Simulation summary

r2SCAN+rVV10 predicts that the reaction O-V(NEtMe)3* → O-VH(NEtMe)2* + MeN=CHMe (β-hydride elimination; following O-H* + V(NEtMe)4 → O-V(NEtMe)3* + HNEtMe; the grafted V is bonded to one O of the surface) on silanol-terminated SiO2(101) in the α-cristobalite structure, α_OH = 4.9 OH/nm² (single silanols only) (1.63 nm² cell) has a V-H distance at the transition state (a bond that the reaction forms) of 1.69 Å, a C-H distance at the transition state (a bond that the reaction breaks) of 1.76 Å, a V-N distance at the transition state (a bond that the reaction breaks) of 2.43 Å and a lower bound on the transition state's imaginary frequency of 182 cm-1.